Simulation summary

LDA predicts that CoNi (P-6m2) has a density of states within about 0.2 eV of the Fermi level of 1.083 states/eV per atom, a mean Fermi velocity of 2.992 10⁵ m/s, a spin polarisation near the Fermi level of -70.68 % and a largest spin moment on one atom of 1.598 μB. Measurements on CoNi (Fm-3m) find an ordered moment of 1.8 μB (for Co, neutron diffraction).

HSE12s gives a (100)-oriented surface of Ca3N2 (C2/m) (thickness t = 19.4 Å) an electron affinity of 1.7 eV.

optB88-vdW gives Cd2ZnSeTe2 (I-4m2) an electron effective mass of 0.05 electron masses.

OFR2 predicts that the Pt_{Fe} defect (site 2 of 4) in MnFe4PdNi4 (P4mm) (12.5% Pt substitution) has a density of states within about 0.4 eV of the Fermi level of 0.733 states/eV per atom, a spin polarisation near the Fermi level of -45.35 %, a net spin moment of the cell of 33 μB and a largest spin moment on one atom of 3.589 μB.

PBEsol gives ZnIn2SeS3 (Cm) a density of 4.613 g/cm³, a mean distance to the nearest neighbour of 2.395 Å, a lattice constant a of 7.832 Å, a lattice constant b of 7.957 Å, a lattice constant c of 5.433 Å and a β of the conventional cell of 90.94 °.

r2SCAN+SOC gives a (110)-oriented surface of Pt4PdZn5 (P4/mmm) (thickness t = 8.0 Å) (remark: doubtful: it includes the strain energy of another functional's geometry) a surface energy of 1.8 J/m².

PBEsol predicts that the Si_{As} defect in Pd3As (P1) (substitution level 1/8) has a substitution energy of -1.1 eV.

HSE06 predicts that the Se_{Mo} defect in MoO3-II (12.5% Se substitution) has a calculated widest gap near the Fermi level of 3.126 eV and a calculated gap between filled and empty levels of 3.126 eV. In the lab, undoped MoO3 (Pnma) shows a band gap of 2.9 eV (crystalline).